compound & space group & functional & result \\
\hline
ordered Sn$_{0.5}$Si$_{0.5}$O$_{2}$ & C2 & WC & calculated direct band gap 2.881 eV \\
ordered ZnS$_{0.25}$Se$_{0.75}$ & Cc & Stillinger-Weber (force field) & energy relative to the Cm ordering with 42% unlike pairs -0.028 meV/atom \\